r²SCAN run on tetragonal HfO2 [P4_2/nmc], +1.5% equibiaxial strain in (110) finished: strain energy E_s = 6.147 meV atom⁻¹, average in-plane stress (tensile positive) = 6.162 GPa
PET-MAD-S 1.6+D3(BJ) (machine-learned potential) run on delafossite AgAlO2 [R-3m], -0.8% equibiaxial strain in (0001) finished: strain energy E_s = 1.740 meV atom⁻¹, average in-plane stress (tensile positive) = -3.280 GPa
mBEEF run on monoclinic K2NaInI4 [P2/m], uniaxially strained by +0.75% along [010] finished: strain energy E_s = 0.126 meV atom⁻¹, uniaxial stress σ (positive in tension) = 0.146 GPa
GGA-PBEsol run on MgZn3Te4 [P-43m], -1.5% biaxial strain in the (110) plane finished: strain energy E_s = 3.358 meV atom⁻¹, average in-plane stress (tensile positive) = -1.228 GPa
r²SCAN run on rocksalt CaO [Fm-3m], (111) in-plane biaxial strain of -3%, no out-of-plane cell relaxation finished: strain energy E_s = 24.89 meV atom⁻¹, average in-plane stress (tensile positive) = -9.785 GPa
GGA-PBEsol run on tetragonal ordered InAs0.8Sb0.2 [I-4], applied [001]–[110] shear of +2.4% finished: strain energy E_s = 1.677 meV atom⁻¹, shear stress σ_s = 0.780 GPa
GGA-PBEsol run on tetragonal CsBe4P3 [P4/mmm], uniaxially strained by -1% along [100] finished: strain energy E_s = 0.794 meV atom⁻¹, uniaxial stress σ (positive in tension) = -1.508 GPa
GGA-PBEsol run on wurtzite ZnTe [P6_3mc], applied [1-100]–[11-20] shear of +1.8% finished: strain energy E_s = 0.660 meV atom⁻¹, shear stress σ_s = 0.421 GPa